First-principles data

TiNb3 (space group No. 225) by LDA → minimum optical phonon frequency ω_min at the Γ point (imaginary modes negative) 126.8 cm⁻¹
LuAl2Si2 (space group P-3m1) by GGA-PBEsol → minimum optical phonon frequency ω_min at the Γ point (imaginary modes negative) 157.0 cm⁻¹
LaAuGa6 (space group No. 123), pressurized to 20 GPa by HSE12s → minimum optical phonon frequency ω_min at the Γ point (imaginary modes negative) 38.10 cm⁻¹
KLiO2 (space group P63/mmc) by r²SCAN → minimum optical phonon frequency ω_min at the Γ point (imaginary modes negative) -73.85 cm⁻¹, direction-averaged optical dielectric constant 2.594, zero-frequency electronic refractive index (directional average) 1.611, Δn (n_e − n_o) 0.157
BeCdHg3S5 (space group R3m) by SevenNet-l3i5+D3(BJ) (machine-learned potential) → minimum optical phonon frequency ω_min at the Γ point (imaginary modes negative) 13.61 cm⁻¹
Cd3Zn3S4Te2 (space group No. 156) by Stillinger-Weber (force field) → minimum optical phonon frequency ω_min at the Γ point (imaginary modes negative) 37.11 cm⁻¹
chalcopyrite zinc germanium phosphide (space group No. 122) by HSE → minimum optical phonon frequency ω_min at the Γ point (imaginary modes negative) 100.1 cm⁻¹
Ti6ZnSi (space group No. 200) by HSE → minimum optical phonon frequency ω_min at the Γ point (imaginary modes negative) 159.4 cm⁻¹
GeSc2STe3 (space group No. 160), (0001) biaxial strain, ε_∥ = +1%, ε_⊥ = 0 by rVV10 → minimum optical phonon frequency ω_min at the Γ point (imaginary modes negative) 31.79 cm⁻¹
MgIn2GeN4 (space group No. 121) by SevenNet-l3i5 (machine-learned potential) → minimum optical phonon frequency ω_min at the Γ point (imaginary modes negative) 130.0 cm⁻¹
InGaB2P3Sb (space group Cm) by r²SCAN → minimum optical phonon frequency ω_min at the Γ point (imaginary modes negative) 37.86 cm⁻¹
VRu2Zn (space group No. 123) by GGA-PBEsol → minimum optical phonon frequency ω_min at the Γ point (imaginary modes negative) 38.65 cm⁻¹
ZnCd5S4Te2 (space group P1) by PET-MAD-S 1.6 (machine-learned potential) → minimum optical phonon frequency ω_min at the Γ point (imaginary modes negative) 35.95 cm⁻¹
Zn3Hg3Se2S4 (space group No. 8) by r²SCAN → minimum optical phonon frequency ω_min at the Γ point (imaginary modes negative) 21.38 cm⁻¹
β-platinum dioxide (space group No. 58), -4.5% strain along the [001] axis, no transverse cell relaxation by GGA-PBEsol → minimum optical phonon frequency ω_min at the Γ point (imaginary modes negative) 184.2 cm⁻¹
Mn2CoSn3 (space group Cmmm) by SevenNet-0 (machine-learned potential) → minimum optical phonon frequency ω_min at the Γ point (imaginary modes negative) 50.22 cm⁻¹